Simulation summary

Calculations on CaSO3 in P63 with DFT-r2SCAN yield a bulk modulus of 64 GPa.
With OFR2, we obtain for TaNiGe in Pnma a density of 12.49 g/cm³ and a states at Fermi level of 0.47 per eV per atom.
Calculations on cubic PtIn in Pm-3m with DFT-r2SCAN yield an energy of formation of -0.47 eV per atom.
With r²SCAN+rVV10, we obtain for a (0001) slab of rhombohedral SrZnPbAs2 in R-3m an ionization potential of 3.82 eV.
Calculations on the (230) surface of Ag2CdSnSe4 in Pc with r²SCAN+rVV10 yield a surface energy of 0.41 J/m².
With DFT-HSE06, we obtain for Nd2Se2S in Pnma (remark: 4f levels left out) a calculated least direct gap of 1.07 eV and a calculated band gap with spin-orbit coupling of 1.02 eV.
Calculations on the (111) surface of L12 CoNi3 in Pm-3m with DFT-r2SCAN (remark: on (111), S nearest to Co, H to Ni) yield a barrier to splitting adsorbed H2S in r2SCAN of 0.09 eV and a transition-state energy for splitting H2S in r2SCAN of -0.44 eV.
Calculations on a (102) slab of tetragonal PtCu in P4/mmm with DFT-r2SCAN yield a work function of 5.15 eV.
Calculations on triclinic Sn3Ge19Si4 in P1 with r²SCAN+rVV10 yield an energy of formation of 0.05 eV per atom.
Calculations on hexagonal copper germanide in P6_3/mmc with DFT-r2SCAN yield a volume of 13.3 Å³ per atom.
With r²SCAN+rVV10, we obtain for monoclinic Bi2Sb2TeSe5 in P2/m a net moment of 0.00 μB per atom.
With DFT-r2SCAN, we obtain for the (113) surface of LaZr3N5 in P2/m (remark: perhaps lowered by a distortion) a surface energy of 0.90 J/m².